o-ZrO2 (Pca2₁, polar) with 3.12% of O sites vacant and uncompensated, clamped to the polar phase's (001) plane at 0% biaxial strain, in its own lowest orientation, Zr32O62 cell
functional: r2SCAN
remark: not checked against measurements
shortest cell edge in the pseudocubic setting: 5.074 angstrom
intermediate pseudocubic lattice parameter: 5.076 angstrom
longest pseudocubic lattice parameter: 5.282 angstrom

HfO2 in the monoclinic P21/c phase, Y substituting on 3.12% of cation sites and H on 1.56% of anion sites, stress-free, one quasi-random Hf31YO63H cell
functional: HSE06
remark: not checked against measurements
shortest cell edge in the pseudocubic setting: 5.137 angstrom
intermediate pseudocubic lattice parameter: 5.177 angstrom
longest pseudocubic lattice parameter: 5.309 angstrom

tetragonal (P42/nmc) phase of ZrO2 doped with Nd on 6.25% of cation sites, with 1.56% of the O sites vacant for charge compensation, clamped to the polar phase's (001) plane at -2% biaxial strain, in its own lowest orientation, one quasi-random Zr30Nd2O63 cell
functional: r2SCAN+rVV10
remark: not checked against measurements
shortest cell edge in the pseudocubic setting: 4.982 angstrom
intermediate pseudocubic lattice parameter: 5.189 angstrom
longest pseudocubic lattice parameter: 5.216 angstrom

tetragonal P42/nmc ZrO2 co-doped with Y on 6.25% of cation sites and H on 3.12% of anion sites, stress-free, one quasi-random Zr30Y2O62H2 cell
functional: r2SCAN
remark: not checked against measurements
shortest cell edge in the pseudocubic setting: 5.104 angstrom
intermediate pseudocubic lattice parameter: 5.108 angstrom
longest pseudocubic lattice parameter: 5.224 angstrom

C-doped antipolar Pbca ZrO2 (1.56% of anion sites) with charge-compensating vacancies on 1.56% of the O sites, stress-free, Zr32CO62 cell
functional: r2SCAN+rVV10
remark: not checked against measurements
shortest cell edge in the pseudocubic setting: 5.039 angstrom
intermediate pseudocubic lattice parameter: 5.107 angstrom
longest pseudocubic lattice parameter: 5.262 angstrom

Nd-substituted Pbca HfO2 (antipolar orthorhombic), Nd/(all cations) = 6.25%, compensating O vacancy site fraction = 1.56%, clamped to the polar phase's (111) plane at +2% biaxial strain, in its own lowest orientation, one quasi-random Hf30Nd2O63 cell
functional: r2SCAN+rVV10
remark: not checked against measurements
shortest cell edge in the pseudocubic setting: 5.088 angstrom
intermediate pseudocubic lattice parameter: 5.105 angstrom
longest pseudocubic lattice parameter: 5.281 angstrom

tetragonal (P42/nmc) HfO2 with Ca on 3.12% of the cation sites, compensating vacancies on 1.56% of the O sites and uncompensated vacancies on 1.56% of the O sites, stress-free, one quasi-random Hf31CaO62 cell
functional: HSE06
remark: not checked against measurements; the tetragonal cell is distorted, and is tetragonal only on average
shortest cell edge in the pseudocubic setting: 5.074 angstrom
intermediate pseudocubic lattice parameter: 5.084 angstrom
longest pseudocubic lattice parameter: 5.183 angstrom

non-polar orthorhombic (Pbcn) HfO2 with Sc on 9.38% of the cation sites and V on 9.38% of the cation sites, stress-free, one quasi-random Hf26Sc3V3O64 cell
functional: r2SCAN
remark: not checked against measurements
shortest cell edge in the pseudocubic setting: 4.862 angstrom
intermediate pseudocubic lattice parameter: 5.175 angstrom
longest pseudocubic lattice parameter: 5.717 angstrom

nitrogen-doped t-HfO2 (P42/nmc), anion-site dopant fraction 3.12%, compensating oxygen-vacancy fraction 1.56% of O sites, clamped to the polar phase's (001) plane at 0% biaxial strain, in its own lowest orientation, Hf32O61N2 cell
functional: r2SCAN
remark: not checked against measurements; the tetragonal cell is distorted, and is tetragonal only on average
shortest cell edge in the pseudocubic setting: 5.032 angstrom
intermediate pseudocubic lattice parameter: 5.090 angstrom
longest pseudocubic lattice parameter: 5.242 angstrom

Al-substituted m-phase ZrO2 (P21/c), cation-site fraction 12.5%, compensating vacancies on 3.12% of the O sites, dopants clustered on neighbouring sites, stress-free, Zr28Al4O62 cell
functional: PBEsol
remark: not checked against measurements
shortest cell edge in the pseudocubic setting: 5.100 angstrom
intermediate pseudocubic lattice parameter: 5.144 angstrom
longest pseudocubic lattice parameter: 5.275 angstrom

Ho-substituted Pbca HfO2 (antipolar orthorhombic), Ho/(all cations) = 18.8%, compensating O vacancy site fraction = 4.69%, stress-free, one quasi-random Hf26Ho6O61 cell
functional: r2SCAN+rVV10
remark: not checked against measurements; a more distorted form of the stress-free antipolar phase is lower
shortest cell edge in the pseudocubic setting: 5.070 angstrom
intermediate pseudocubic lattice parameter: 5.120 angstrom
longest pseudocubic lattice parameter: 5.242 angstrom

polar o-HfO2 with 12.5% of the cations replaced by Gd and 3.12% of the O sites left vacant as compensation, clamped to the polar phase's (111) plane at 0% biaxial strain, in its own lowest orientation, one quasi-random Hf28Gd4O62 cell
functional: LDA
remark: not checked against measurements
shortest cell edge in the pseudocubic setting: 5.030 angstrom
intermediate pseudocubic lattice parameter: 5.079 angstrom
longest pseudocubic lattice parameter: 5.194 angstrom